Simulation summary

- TaO2 in P21/c, (001) surface, 5.1 Å film: r2SCAN+rVV10 surface energy σ 1.31 J m⁻²
- monoclinic Na2ZrSe3(010) surface in C2/m, no. 12, 17.9 Å film: PBEsol surface energy σ 0.73 J m⁻²
- MgLaNO in Pca21, (100) surface, 14.2 Å film: PBEsol surface energy σ 0.82 J m⁻²
- rhombohedral VTlF2(11-20) surface in R-3m, no. 166, 9.8 Å film: HSE06 (remark: doubtful: it includes the strain energy of another functional's geometry) surface energy σ 0.58 J m⁻²
- tetragonal Ti5Rh4Pt(110) surface in P4/mmm, no. 123, 8.2 Å film: r²SCAN surface energy σ 2.06 J m⁻²
- tetragonal Ti2Rh(001) surface in I4/mmm, no. 139, 14.5 Å film: HSE06 (remark: doubtful: it includes the strain energy of another functional's geometry) surface energy σ 3.09 J m⁻²
- monoclinic V6Mo(100) surface in C2/m, no. 12, 8.9 Å film: r²SCAN surface energy σ 3.03 J m⁻²
- HfCoSi3 in Cmmm, (100) surface, 7.6 Å film: r²SCAN surface energy σ 1.93 J m⁻²